First-principles data

InGaZnO4 with an amorphous structure, Ga atom (bonded to 4 O at 1.79 to 1.88 Å), quenched sample no. 1, free of defects by LAK on r2SCAN geometries (remark: such values missed their lab check; a learned potential made the glass; the sign means little, as η is near 1) → ⁷¹Ga quadrupolar coupling constant C_Q -21.4 MHz